Crystal	Space group	Functional	Result
Hf-Nb-Rh compound Hf6NbRh5	Immm	DFT-r2SCAN	states at the Fermi level per eV per atom of its element (Hf 5d) 0.56; states at the Fermi level per eV per atom of its element (Nb 4d) 0.51; states at the Fermi level per eV per atom of its element (Rh 4d) 0.56
Ca2ClFO	C2/m	DFT-r2SCAN	energy above hull 67 meV/atom; cohesive energy 5.17 eV/atom; density 2.69 g/cm³
SrYCuSi3 (strontium yttrium copper silicide)	Fmmm	DFT-r2SCAN	mean Bader basin volume (Sr) 17.8 Å³; mean Bader basin volume (Y) 16.8 Å³; mean Bader basin volume (Cu) 18.9 Å³; mean Bader basin volume (Si) 23.0 Å³
Cu2Lu2O2SSe	P4mm	DFT-HSE06	theoretical band gap 2.35 eV
SrAg2TiS4 (strontium silver titanium sulfide)	I222	DFT-r2SCAN	mean Bader basin volume (Ag) 20.5 Å³; mean Bader basin volume (Sr) 19.9 Å³; mean Bader basin volume (Ti) 10.0 Å³; mean Bader basin volume (S) 28.0 Å³
PuSi2 (plutonium silicide)	I4_1/amd	DFT-r2SCAN	states at the Fermi level 0.47 per eV per atom
LiTlZnF4 (lithium thallium zinc fluoride)	P2_1/m	r2SCAN shifted to the HSE06 gap	refractive index at long wavelengths 1.66; electronic permittivity 2.77; refractive index at 589 nm 1.69; birefringence at long wavelengths 0.026; birefringence at 589 nm 0.030; Abbe number 32
CeK2O15Si6	C2/c	DFT-r2SCAN	bulk modulus 46 GPa